First-principles data

crystal & space group & case & functional & remark & E_form [eV] \\
\hline
Li2S (dilithium sulfide) & I4/mmm & neutral Va_Li center, -1% biaxial (001) strain, 48-atom supercell, S-rich conditions & WC & doubtful: it includes the strain energy of another functional's geometry & 1.33 \\
Sr3Hg2 & P4/mbm & neutral Va_Sr center (4-fold site), Sr-rich limit, 30-atom supercell & r2SCAN & doubtful: it includes the strain energy of another functional's geometry & 1.06 \\
SiGe & P1 & neutral Ge_Si center (site 6 of 6), Ge-rich limit, 48-atom supercell & r2SCAN & - & 0.05 \\
Ga2SeS & - & neutral Se vacancy in a sheet, 32-atom cell, from the pure elements & PBEsol & - & 2.68 \\
Ge2SiN4 & Cc & neutral Va_Si center, 28-atom supercell, referenced to the pure elements & PBE & - & 9.56 \\
InAlPSb & P3m1 & neutral Sb vacancy, 36-atom cell, from the pure elements & r2SCAN & doubtful & 3.47 \\
ReRuB4 & P-6m2 & neutral Va_Ru center, 24-atom supercell, referenced to the pure elements & r2SCAN+rVV10 & doubtful: it includes the strain energy of another functional's geometry & 4.19 \\
Al3AsSb2 & Cm & neutral As_Sb center, 30-atom supercell, referenced to the pure elements & r2SCAN & - & -0.62 \\
CdSe (cadmium(II) selenide) & Cmc21 & neutral Va_Se center, -0.8% biaxial (11-20) strain, 32-atom supercell, Cd-rich conditions & PBEsol & - & 1.48 \\
Au5Sn & R32 & neutral Sn vacancy, 24-atom cell, Sn-rich & PET-OMAD-S (machine-learned potential) & - & 1.13 \\
elemental silicon-XII & - & neutral Va_Si center (site 2 of 2), 32-atom supercell, referenced to the pure elements & Tersoff (force field) & - & 3.74 \\
Ga5AlN6 & P31m & neutral Va_Ga center (site 1 of 2), 36-atom supercell, referenced to the pure elements & PBE+D3(BJ) & doubtful: it includes the strain energy of another functional's geometry & 7.49 \\
In3GaAs4 & P-43m & neutral Va_As center, 32-atom supercell, referenced to the pure elements & PBEsol & doubtful: it includes the strain energy of another functional's geometry & 2.49 \\
SnSi11 & R3 & neutral Si vacancy (site 7 of 7), 24-atom cell, Si-rich & SevenNet-l3i5 (machine-learned potential) & - & 2.87 \\
AlGaO3 & R32 & neutral H_i center, 40-atom supercell, referenced to the pure elements & revPBE & doubtful: it includes the strain energy of another functional's geometry & 3.82 \\
ZrTi3O8 & Pm & neutral Zr_i center, 24-atom supercell, referenced to the pure elements & PW91 & doubtful: it includes the strain energy of another functional's geometry & 0.76 \\
Co2HfSi2 & I4/mmm & neutral Va_Co center, -1.5% biaxial epitaxial strain on (001) (ordered-phase indexing), 25-atom simulation cell, elemental phases as reference & PBE & - & 1.46 \\
Ga2AlP2Sb & Imm2 & neutral P_i center, biaxially strained by -2.25% in the (001) plane (tetragonal {001}), cell of 30 atoms, relative to the elemental phases & PBE & doubtful: it includes the strain energy of another functional's geometry & 2.67 \\
pyrite-type CdSe2 & - & neutral O_i center, Se-rich limit, 24-atom supercell & PBE+D3(BJ) & doubtful: it includes the strain energy of another functional's geometry & 0.07 \\
MgZn3O4 & P3m1 & neutral Mg_i center, 32-atom supercell, referenced to the pure elements & MACE-MPA-0 (machine-learned potential) & - & 1.69 \\
TaNb2Al9 & Immm & neutral Va_Al center (site 4 of 4), 36-atom supercell, referenced to the pure elements & SevenNet-0 (machine-learned potential) & - & 1.66 \\
Se (elemental selenium) & P3121 & neutral Li_i center, -1% biaxial (0001) strain, 27-atom supercell, elemental reference states & PBE+D3(BJ) & doubtful & -0.91 \\
Ca3BN3 & P4/mmm & neutral N vacancy (5-fold site), 28-atom cell, from the pure elements & PBE+D4 & doubtful: it includes the strain energy of another functional's geometry & 4.25 \\
SnGe15 & P3m1 & neutral Sn_i center, Sn-rich limit, 48-atom supercell & AM05 & doubtful: it includes the strain energy of another functional's geometry & 2.28 \\